Calculated properties

According to rMS-RPBEl, the (11-20) surface of Pt2Al3 [P-3m1] (8.4 Å film) has a vacuum work function of 4.72 eV. At the DFT-r2SCAN level, the (11$\bar{2}$0) face of Sc$_2$InSe [No. 166] (7.3 Å thick layer) shows a vacuum work function of 3.32 eV. According to vdW-DF3-opt1, the (10-11) surface of W6Ni7 [R-3m] (8.0 Å film) has a vacuum work function of 4.79 eV. According to rVV10, the (110) surface of Zr2AuAg [P4mm] (9.8 Å film) has a vacuum work function of 4.40 eV. At the HSE12 level, a (100) thin film of BaMg$_2$Ge$_2$ (roughly 9 Å in thickness, outermost Mg sites occupied by Al) (remark: doubtful: this k-mesh is coarse for a metal) shows a vacuum work function of 3.21 eV. According to HSE12s, the (10$\bar{1}$0) face of YNi$_2$In [No. 194] (3.8 Å thick layer) has a vacuum work function of 3.13 eV. At the DFT-r2SCAN level, a (10$\bar{1}$1) thin film of Al (thickness t ≈ 11 Å) shows a vacuum work function of 4.16 eV. At the DFT-HSE06 level, the (110) face of ordered Mg$_{0.2}$Zn$_{0.8}$Sc [No. 123] (9.3 Å thick layer) shows a vacuum work function of 3.76 eV. According to DFT-PBEsol, the (110) surface of Hf3MnIr2 [P4/mmm] (4.6 Å film) has a vacuum work function of 4.02 eV. At the r2SCAN+SOC level, the (10-11) surface of Y2Pt6P [R-3m] (14.0 Å film) shows a vacuum work function of 4.16 eV. At the HSE03 level, the (001) face of PdNi$_2$B [No. 63] (13.3 Å thick layer) shows a vacuum work function of 4.13 eV. According to SG4, the (100) face of CaRh$_2$GaGe [No. 107] (6.2 Å thick layer) has a vacuum work function of 3.93 eV. At the BEEF-vdW level, a (001) thin film of ordered Ta$_{0.8}$Nb$_{0.2}$C (thickness t ≈ 9 Å) shows a vacuum work function of 3.71 eV. According to DFT-HSE06, the (11$\bar{2}$0) face of Hf$_3$ZrBi$_2$As$_2$ [No. 156] (3.9 Å thick layer) has a vacuum work function of 4.41 eV. At the DFT-r2SCAN level, a (110) thin film of MgZr$_2$Pt (roughly 12 Å in thickness, outermost Mg sites occupied by Cd) shows a vacuum work function of 3.97 eV. At the vdW-DF level, the (11-20) surface of Sr2IrZn [R3m] (6.5 Å film) shows a vacuum work function of 2.01 eV.